We ran PBEsol+D3(BJ) on Cs2ClBr [P4/mmm] (-3% biaxial strain in the (001) plane) and found that its harmonic average of the effective mass of holes over crystal directions is 0.952 m0, its elastic strain energy is 8.740 meV/atom and its average in-plane stress (σ<sub>xx</sub> + σ<sub>yy</sub>)/2 (tensile > 0) is -1.351 GPa. When MgS [P6<sub>3</sub>mc] (+3% biaxial strain parallel to (0001)) is calculated with r2SCAN+D4, the harmonic average of the effective mass of holes over crystal directions is 0.713 m0. When BaFe<sub>2</sub>HfO<sub>6</sub> [R3] (+2% biaxial strain parallel to (10-10)) is calculated with PBE (remark: doubtful), the harmonic average of the effective mass of holes over crystal directions is 1.540 m0. When Pb<sub>2</sub>ZrTiO<sub>6</sub> [P4/mmm] is calculated with PBEsol, the harmonic average of the effective mass of holes over crystal directions is 0.429 m0. When Cd<sub>2</sub>SnSiN<sub>4</sub> [Pc] (in the Zn<sub>2</sub>SnSiN<sub>4</sub> lattice) is calculated with PBE, the harmonic average of the effective mass of holes over crystal directions is 0.670 m0. We ran PBE on Zn2SSe [P3m1] (+0.5% biaxial strain in the (0001) plane) and found that its harmonic average of the effective mass of holes over crystal directions is 0.320 m0, its elastic strain energy is 0.436 meV/atom and its average in-plane stress (σ<sub>xx</sub> + σ<sub>yy</sub>)/2 (tensile > 0) is 0.636 GPa. We ran PBE on SnGe<sub>6</sub>SeTe<sub>6</sub> [Cm] and found that its harmonic average of the effective mass of holes over crystal directions is 0.265 m0. When BaCaZr<sub>2</sub>O<sub>6</sub> [P4/mmm] is calculated with LAK (remark: doubtful), the harmonic average of the effective mass of holes over crystal directions is 1.328 m0. We ran PBE on Pb<sub>3</sub>Se<sub>2</sub>Te [Immm] and found that its harmonic average of the effective mass of holes over crystal directions is 0.130 m0. When Ba<sub>3</sub>ZrTi<sub>2</sub>O<sub>9</sub> [P4mm] (at 15 GPa) is calculated with WC (remark: doubtful), the harmonic average of the effective mass of holes over crystal directions is 1.148 m0. When BaCdAsF [P4/nmm] (+3% strain along the [001] axis, no transverse cell relaxation) is calculated with rev-vdW-DF2, the harmonic average of the effective mass of holes over crystal directions is 0.346 m0, the elastic strain energy is 3.694 meV/atom and the uniaxial stress (tension positive) is 1.615 GPa. When tetragonal AgInS<sub>2</sub> is calculated with PBE, the harmonic average of the effective mass of holes over crystal directions is 0.193 m0. We ran PBE on HfSn2N4 [Pm] (remark: doubtful) and found that its harmonic average of the effective mass of holes over crystal directions is 1.502 m0. We ran PBEsol+U on HfZrSi<sub>2</sub>O<sub>8</sub> [Immm] and found that its harmonic average of the effective mass of holes over crystal directions is 1.664 m0. When double perovskite Rb<sub>2</sub>AgSbCl<sub>6</sub> is calculated with optB88-vdW, the harmonic average of the effective mass of holes over crystal directions is 0.394 m0. When AlB<sub>3</sub>N<sub>4</sub> [Pm] (uniaxial strain ε = +1% along [100]) is calculated with rev-vdW-DF2, the harmonic average of the effective mass of holes over crystal directions is 0.952 m0, the elastic strain energy is 0.864 meV/atom and the uniaxial stress (tension positive) is 3.853 GPa. We ran PBEsol on Na<sub>2</sub>GaAlO<sub>4</sub> [C2/m] (remark: doubtful) and found that its harmonic average of the effective mass of holes over crystal directions is 1.471 m0. When Li<sub>2</sub>TaNbO<sub>6</sub> [R3] (-1% biaxial strain parallel to (0001)) is calculated with PBEsol, the harmonic average of the effective mass of holes over crystal directions is 1.998 m0, the elastic strain energy is 1.807 meV/atom and the average in-plane stress (σ<sub>xx</sub> + σ<sub>yy</sub>)/2 (tensile > 0) is -2.371 GPa. When LaScS<sub>3</sub> [P3m1] is calculated with PBEsol (remark: doubtful), the harmonic average of the effective mass of holes over crystal directions is 0.509 m0. When ZrTiO<sub>4</sub> [P2/c] is calculated with r2SCAN (remark: doubtful), the harmonic average of the effective mass of holes over crystal directions is 1.701 m0. When LiHV<sub>2</sub>O<sub>6</sub> [R3] is calculated with PBEsol (remark: doubtful), the harmonic average of the effective mass of holes over crystal directions is 2.993 m0. When InAlSb<sub>2</sub> [R3m] (+1.5% biaxial strain parallel to (0001)) is calculated with PBEsol, the harmonic average of the effective mass of holes over crystal directions is 0.059 m0, the elastic strain energy is 4.340 meV/atom and the average in-plane stress (σ<sub>xx</sub> + σ<sub>yy</sub>)/2 (tensile > 0) is 1.432 GPa. We ran r2SCAN on Cs<sub>4</sub>BaBr<sub>6</sub> [R-3c] (uniaxial strain ε = +3.6% along [11-20]) (remark: doubtful) and found that its harmonic average of the effective mass of holes over crystal directions is 2.257 m0. When HfTiO<sub>4</sub> [Cm] (uniaxial strain ε = +2% along [010]) is calculated with r2SCAN (remark: doubtful), the harmonic average of the effective mass of holes over crystal directions is 8.201 m0.